compound, symmetry, case, theory, result
V adatom on free-standing single-layer hexagonal BN with a four-atom vacancy (one N plus its three nearest neighbours) whose 6 rim atoms are singly H-terminated, -, relaxed adsorption geometry, r2SCAN+rVV10, "QTAIM charge of V 0.19 e; Hirshfeld atomic spin moment, V 4.46 μB; total magnetic moment 5 μB; minimum V–N distance 2.27 Å"
"one V atom on free-standing monolayer 1H-MoS2 with a 21.8° tilt boundary of pentagons and heptagons, with Mo-Mo bonds", -, where it lands, r2SCAN+rVV10, "QTAIM charge of V 1.07 e; Hirshfeld atomic spin moment, V 1.92 μB; total magnetic moment 1 μB; minimum V–S distance 2.27 Å; minimum V–Mo distance 2.53 Å"
RuAl (ruthenium aluminide), Pm3̄m, "V substituting for Al at the (112) antiphase boundary, 1/2[111̄] translation, with the structure then moved off ideal parallel to the fault plane", DFT-r2SCAN, "net atomic charge of V from Bader analysis, site nearest the fault plane 0.99 e; d_min(V–X) at the site nearest the fault plane, X = any neighboring atom 2.461 Å; Bader charge of V far from the fault 1.23 e; nearest-neighbor distance of V far from the fault 2.567 Å; relaxation volume far from the fault -0.1 Å3"
lone V atom on a substrate-free pristine 1H-MoSe₂ single layer, -, relaxed adsorption geometry, r2SCAN+rVV10, "QTAIM charge of V 0.93 e; Hirshfeld atomic spin moment, V 3.25 μB; total magnetic moment 5 μB; minimum V–Se distance 2.41 Å; minimum V–Mo distance 2.94 Å"
Ru, Fm-3m, V on Ru's site at the coherent twin boundary on (111), DFT-r2SCAN, "net atomic charge of V from Bader analysis, site nearest the fault plane 1.18 e; d_min(V–X) at the site nearest the fault plane, X = any neighboring atom 2.638 Å; Bader charge of V far from the fault 1.16 e; nearest-neighbor distance of V far from the fault 2.673 Å; relaxation volume far from the fault -0.3 Å3"
single V adatom on a free-standing pristine hexagonal SiO₂ bilayer, -, relaxed adsorption geometry, r2SCAN+rVV10, "QTAIM charge of V 0.13 e; Hirshfeld atomic spin moment, V 4.66 μB; total magnetic moment 5 μB; minimum V–O distance 2.29 Å"
"V single atom on pristine 1T-phase HfS₂ monolayer, free-standing", -, relaxed adsorption geometry, r2SCAN+rVV10, QTAIM charge of V 1.21 e; minimum V–S distance 2.27 Å; minimum V–Hf distance 3.12 Å
"one V atom on an ideal, vacancy-free GaSe ML membrane (freestanding)", -, relaxed adsorption geometry, r2SCAN+rVV10, "QTAIM charge of V 0.61 e; Hirshfeld atomic spin moment, V 3.83 μB; total magnetic moment 5 μB; minimum V–Se distance 2.60 Å; minimum V–Ga distance 2.81 Å"
single V atom on freestanding 1H-NbS₂ monolayer with an S divacancy formed by removing the top and bottom S atoms of one column, -, relaxed adsorption geometry, rev-vdW-DF2, "QTAIM charge of V 0.70 e; Hirshfeld atomic spin moment, V 1.23 μB; total magnetic moment 1.11 μB; minimum V–S distance 2.29 Å; minimum V–Nb distance 2.59 Å"
"V single atom on pristine 1T-phase ZrS₂ monolayer, free-standing", -, relaxed adsorption geometry, r2SCAN+rVV10, QTAIM charge of V 1.24 e; minimum V–S distance 2.27 Å; minimum V–Zr distance 3.16 Å